Simulation summary

r²SCAN predicts that Y5Ir2Au (I4/mcm, No. 140) has a density ρ of 8.71 g cm⁻³, a ΔE vs. competing phases of 2 meV atom⁻¹, a crystal binding energy relative to isolated atoms of 5.60 eV per atom and a Fermi-level density of states of 0.61 per eV per atom.
r²SCAN gives the Cr2GeC MAX phase (10-12) surface an E_surf of 1.65 J/m².
r²SCAN gives CdAlBiTe (Pmn21, No. 31) a density ρ of 5.89 g cm⁻³, a ΔE vs. competing phases of -1 meV atom⁻¹ and a crystal binding energy relative to isolated atoms of 2.59 eV per atom.
r²SCAN predicts that La2Pt4In3 (Cmce, No. 64) has a shear modulus G of 31 GPa and a modulus of elasticity in tension of 86 GPa.
LDA predicts that the Hf3SnN (0 1 0) surface (Cmcm, No. 63) has an E_surf of 1.84 J/m².
r²SCAN predicts that the InIrO4 (1 0 0) surface (P2/c, No. 13) has an E_surf of 1.18 J/m².
r²SCAN predicts that the Lu3Cu3Ga8 (0 0 1) surface (Immm, No. 71) has a work function Φ of 3.77 eV.
r2SCAN+rVV10 gives BaIn2P2 (P63/mmc, No. 194) a density ρ of 5.14 g cm⁻³, a ΔE vs. competing phases of 6 meV atom⁻¹ and a crystal binding energy relative to isolated atoms of 3.69 eV per atom.
r2SCAN+U (on a learned potential's structures, which DFT didn't relax again where its forces were small, with any size correction from that potential's own relaxations) gives NiTeO3 (Pnma, No. 62) a lowest energy barrier for long-range migration of interstitial Cu of 0.624 eV.
r2SCAN, at 300 K with vibrations predicts that LiNbO3-type ZnSnO3 has a V(300 K) from r2SCAN with phonon contributions of 11.36 Å^3/atom.
r2SCAN0 gives BaSr4Ca11O16 (I4/mmm, No. 139) a V/N of 15.0 Å^3/atom.
LDA gives ordered Hf0.375Zr0.625N (R-3m, No. 166) a formation energy from the elements of -2.13 eV per atom.
r2SCAN+U predicts that a neutral O vacancy in ZnAl2O4 spinel (Fd-3m) has a net magnetic moment of the vacancy supercell relative to the pristine supercell of 0.00 μB.
r²SCAN predicts that the Pd2Te (2 1 0) surface (Pnma, No. 62) has a work function Φ of 4.72 eV.
r2SCAN+rVV10 predicts that the (100) surface of SrCu2O2 (I41/amd) has an E_surf of 0.89 J/m².
r²SCAN predicts that MgAlBO4 (Pnma) has a density ρ of 3.46 g cm⁻³, a ΔE vs. competing phases of -12 meV atom⁻¹ and a crystal binding energy relative to isolated atoms of 6.29 eV per atom. Experiment gives MgAlBO4 (Pnma) a density of 3.48 g/cm³ (sinhalite, single crystal, natural gem, some iron).